Calculated properties

Compound & Theory & Remark & Distance to the nearest Pt atom (at the step's foot) [Å] & Bader charge (at the step's foot) [e] & Magnitude of its Hirshfeld spin moment (at the step's foot) [μB] \\
\hline
isolated Ir adatom at the B-type step (triangular microfacet) on Pt(111) & DFT (PBEsol) & functionals disagree on its spin & 2.52 & 0.10 & 0.00 \\